PW91 predicts that B₂CaO₆Pt (space group R3̄, #148) (+0.5% (101̄0) biaxial strain) (remark: doubtful) has a mean electron mass of 2.81 electron masses.